Computed values

With HSE06+SOC, we obtain for mobile electrons in Br6CaTh (space group Pmma) a S at carrier concentration 1e+18 cm⁻³ and T = 600 K of -628 μV K⁻¹, a S at carrier concentration 1e+19 cm⁻³ and T = 600 K of -429 μV K⁻¹, a S at carrier concentration 1e+20 cm⁻³ and T = 600 K of -231 μV K⁻¹ and a S at carrier concentration 1e+21 cm⁻³ and T = 600 K of -51 μV K⁻¹.
With r2SCAN+rVV10, we obtain for ordered WSe1.5S0.5 (space group P-6m2) an average vibrational frequency of the tungsten atoms of 168 cm⁻¹, an average vibrational frequency of the selenium atoms of 204 cm⁻¹ and an average vibrational frequency of the sulfur atoms of 324 cm⁻¹.
Calculations on La2NiO6Zn (space group R-3) with r2SCAN+U yield an electron Fröhlich coupling constant of 1.62, a polaronic binding energy of a conduction electron of 80 meV, a m*_pol (electron) of 1.6 m_e and an effective LO phonon energy ħω_LO of 48 meV.
Calculations on electrons in C14H24Ag2F4O4S4 (space group P-1) with r2SCAN+SOC (remark: The electrons are so heavy that they may hop rather than move in bands, which the calculation assumes) yield a S at carrier concentration 1e+18 cm⁻³ and T = 600 K of -712 μV K⁻¹, a S at carrier concentration 1e+19 cm⁻³ and T = 600 K of -514 μV K⁻¹, a S at carrier concentration 1e+20 cm⁻³ and T = 600 K of -314 μV K⁻¹ and a S at carrier concentration 1e+21 cm⁻³ and T = 600 K of -98 μV K⁻¹.
Calculations on HgBeTe2 (space group I-42d) with r2SCAN+rVV10 yield a 1D u_rms(Hg) at 0 K of 0.044 angstrom, a 1D u_rms(Be) at 0 K of 0.072 angstrom and a 1D u_rms(Te) at 0 K of 0.039 angstrom.
With HSE06+SOC, we obtain for holes in Li4Ca2MgSi2N6 (space group C2/m) a S at carrier concentration 1e+18 cm⁻³ and T = 900 K of 810 μV K⁻¹, a S at carrier concentration 1e+19 cm⁻³ and T = 900 K of 612 μV K⁻¹, a S at carrier concentration 1e+20 cm⁻³ and T = 900 K of 414 μV K⁻¹ and a S at carrier concentration 1e+21 cm⁻³ and T = 900 K of 217 μV K⁻¹.
With r2SCAN, we obtain for Si2SeS3 (space group Cm) a directionally averaged high-frequency permittivity of 4.10, an isotropic average of the static dielectric tensor of 5.3, a mean polar phonon frequency of 64 meV and an average phonon energy of 35 meV.
Calculations on holes in CaZn3O4 (space group Amm2) with r2SCAN+SOC yield a S at carrier concentration 1e+18 cm⁻³ and T = 600 K of 784 μV K⁻¹, a S at carrier concentration 1e+19 cm⁻³ and T = 600 K of 586 μV K⁻¹, a S at carrier concentration 1e+20 cm⁻³ and T = 600 K of 389 μV K⁻¹ and a S at carrier concentration 1e+21 cm⁻³ and T = 600 K of 202 μV K⁻¹.